Computed values

compound  system  functional  remark  infrared intensity (per cell, field normal to the surface) [km/mol]
OH-terminated α-cristobalite SiO2(101) with 4.9 single Si-OH groups per nm²  band of the twist of CH2 bonded to C and Ru (mixed with the rock of CH2 bonded to C and Ru; 2 modes per cell) at the reacting site after the step O-H* + Ru(EtCp)(dmpd) → O-Ru(dmpd)* + EtCpH (dmpd = 2,4-dimethylpentadienyl), 1.6 nm² cell  rev-vdW-DF2  not checked against measurements; the product may have lower forms  2.6